{"compound": "a-InGaZnO₄ cooled at a rate of 270 × 10¹² K/s", "system": "In atom (neighbours O at 2.07, 2.15, 2.15, 2.20, 2.23 and 2.31 Å; nearest metal Ga at 2.99 Å; 4.33 Å from the defect) at interstitial H (charge 0; as H on metal; nearest metals Zn at 1.7 Å, Zn at 1.9 Å, In at 2.7 Å, Ga at 2.9 Å and Ga at 3.1 Å)", "method": "LAK on r2SCAN geometries", "remark": "a learned potential made the glass; the structure isn't a minimum in HSE06; this form is never the stable one in HSE06", "atomic s spin population ρs in the PAW sphere [electrons]": -0.001, "l = 1 projected spin population in the atom's PAW augmentation sphere [electrons]": 0.000, "d component of the site-projected spin magnetisation (PAW sphere) [electrons]": 0.001}